When the fcc Ir Σ9 (221)[1-10] symmetrical tilt grain boundary containing Ta (substituting for Ir, 2.25 solute atoms per nm²) is calculated with r²SCAN, the d_min(Ta-Ir) is 2.66 angstrom, the Bader charge q_B of the Ta impurity is 1.80 e and the change in grain boundary normal expansion with respect to the clean boundary is 0.02 angstrom.